Formula & Symmetry & Method & Mean atomic volume [Å^3/atom] \\
\hline
NaRhF6 & R-3 & WC & 14.5 \\